Computed values

* rhombohedral Al2AsSb (R3m, rhombohedral), neutral V_Sb defect, 28-atom cell, from the pure elements: PBE E_f 2.9 eV